Calculated properties

cubic antiperovskite Na3OBr | r²SCAN | electron effective mass mn* (density of states) 0.33 m_e | conduction band effective density of states Nc at room temperature 4.8e+18 per cm³ | gap to the next-higher conduction band 2.71 eV | mh* 5.6 m_e | density of states effective mass of holes 9.4 m_e | NV (300 K) 7.2e+20 per cm³
Ca2ZnO3 [Cmc21, #36] | r²SCAN | electron effective mass mn* (density of states) 0.42 m_e | conduction band effective density of states Nc at room temperature 6.9e+18 per cm³ | gap to the next-higher conduction band 1.64 eV | mh* 2.4 m_e | density of states effective mass of holes 15 m_e | NV (300 K) 1.4e+21 per cm³
LiIn2NpCl6 [C2/m, #12] | r2SCAN+rVV10 | electron effective mass mn* (density of states) 1.7 m_e | conduction band effective density of states Nc at room temperature 5.4e+19 per cm³ | energy separation to the next conduction band of the same spin 0.02 eV | spin splitting between the conduction band edges 0.05 eV | mh* 43 m_e | density of states effective mass of holes 12 m_e
C12H20S6 [I41/a, #88] | r2SCAN+rVV10 | electron effective mass mn* (density of states) 8.2 m_e | conduction band effective density of states Nc at room temperature 5.9e+20 per cm³ | gap to the next-higher conduction band 0.00 eV | mh* 4.2 m_e | density of states effective mass of holes 5.9 m_e | NV (300 K) 3.6e+20 per cm³